formula  space group  case  theory  remark  result  observed
Co4GeSi3  R3  at 8 GPa  DFT (r2SCAN)  -  cell volume per atom 10.6 Å³ per atom  -
AgScGe2O6  R-3  -  DFT-PBEsol  -  E_f -1.84 eV atom⁻¹  -
corundum-type Ga2O3  -  +1.2% uniaxial strain along [11-20]  vdW-DF-cx  doubtful  harmonic mean of the directional hole effective masses 1.371 m_0  -
ScGaAl2N4  P3m1  -  PET-OMAD-S (machine-learned potential)  -  G_VRH 76.14 GPa; Hill-averaged Young's modulus 199.5 GPa; single-crystal elastic constant C11 297.4 GPa; single-crystal elastic constant C12 121.6 GPa; single-crystal elastic constant C13 112.3 GPa; single-crystal elastic constant C33 289.9 GPa  -
CuPt-ordered Ga2AsSb  R3m  -  DFT-PBE  doubtful  mass per unit volume 5.175 g/cm3  -
Hf3TiN2  Amm2  -  DFT-PBEsol  -  mass per unit volume 11.85 g/cm3; avg. NN distance r_NN 2.149 Å; a 3.172 Å; b-axis length 7.485 Å; c 7.219 Å; average Ti-site bond length (3 nearest neighbors) 2.096 Å  -
SbGaNP  Pm  -  DFT-PBEsol  -  density of states within about 0.2 eV of the Fermi energy 0.118 states/eV per atom  -
perovskite BaZrS3  Pnma  -  HSE06@PBE  -  calculated E_gap 1.72 eV  band gap = 1.73 eV (perovskite, direct, UV-Vis and photoluminescence)
SiGe3  P-6m2  +2% uniaxial strain along [1-100], other dimensions held  MACE-MPA-0 (machine-learned potential)  -  E(ε) − E(0) 3.848 meV per atom; σ_uniaxial (tensile > 0) 2.663 GPa  -
GaBBi2  P3m1  +1.6% biaxial strain in the (0001) plane  PBEsol+D3(BJ)  -  density of states within about 0.2 eV of the Fermi energy 0.219 states/eV per atom  -
SrCaHf2O6  P4/mmm  -  DFT-PBE  -  calculated lowest direct band-gap energy E_dir 4.250 eV  -
CuW2O6  Fm-3m  -  DFT-PBEsol  -  mass per unit volume 7.774 g/cm3; avg. NN distance r_NN 2.005 Å; a 7.666 Å; average Cu-site bond length (12 nearest neighbors) 2.710 Å  -